CGe3Sn4 [Amm2]; DFT (r2SCAN); volumetric mass density 5.680 g cm⁻³; mean NN distance 2.451 Å; cell length a 4.144 Å; length of lattice vector b 8.454 Å; lattice parameter c 11.76 Å; average Sn-site bond length (first coordination sphere) 2.606 Å
LiRhSe2 [R3m]; hybrid DFT (HSE06); volumetric mass density 5.682 g cm⁻³; mean NN distance 2.500 Å; cell length a 3.718 Å; lattice parameter c 19.61 Å; ⟨d⟩ from the Li site to its 5 NNs 2.616 Å